{"formula": "Mg3CdTe4", "sg": "P-43m", "case": "Ni on Cd's site, an ordered alloy", "xc": "r2SCAN+rVV10", "r_min(Ni–Te), charge state q = 0 [Å]": 2.60, "Δr(Ni) from the lattice site, q = 0 [Å]": 0.13, "r_min(Ni–Te), charge state q = -1 [Å]": 2.59, "Δr(Ni) from the lattice site, q = -1 [Å]": 0.05}